Simulation summary

With PET-MAD-S 1.6+D3(BJ) (machine-learned potential), we obtain for Mg8SeSTe6 (Pm) a lowest optical phonon at the zone centre (negative if imaginary) of 42.16 cm⁻¹. With r²SCAN, we obtain for MgAs2O6 (C2/m) a lowest optical phonon at the zone centre (negative if imaginary) of 87.24 cm⁻¹, a mean electronic relative permittivity of 3.183 and a long-wavelength refractive index (mean over directions) of 1.784.